First-principles data

When Co₁₃Pt₃ (space group P-6m2) is calculated with r²SCAN, the resistivity times mean free path along worst axis is 10.5 ×10⁻¹⁶ Ω m² and the spin polarisation of current is 75 %. We ran r²SCAN on LaAu₂Ga₂ (space group I4/mmm) and found that its resistivity times mean free path along worst axis is 25.0 ×10⁻¹⁶ Ω m². When La₆As₅ (space group C2/m) is calculated with r2SCAN+rVV10, the resistivity times mean free path along worst axis is 38.3 ×10⁻¹⁶ Ω m² and the spin polarisation of current is 7 %. When ScCd₂Sn (space group P4/mmm) is calculated with r²SCAN, the resistivity times mean free path along worst axis is 18.5 ×10⁻¹⁶ Ω m². When CaLa₃Zn₂ (space group P4/mmm) is calculated with r²SCAN, the resistivity times mean free path along worst axis is 131 ×10⁻¹⁶ Ω m² and the spin polarisation of current is -9 %. We ran r²SCAN on Zr4NbAl3 (space group P4/mmm) and found that its resistivity times mean free path along worst axis is 77.9 ×10⁻¹⁶ Ω m². We ran r²SCAN on Rh₄PdPt₈ (space group C2/m) and found that its resistivity times mean free path along worst axis is 7.98 ×10⁻¹⁶ Ω m² and its spin polarisation of current is 0.0 %. We ran r²SCAN on TaV2WMo5 (space group Cmc21) and found that its resistivity times mean free path along worst axis is 10.8 ×10⁻¹⁶ Ω m².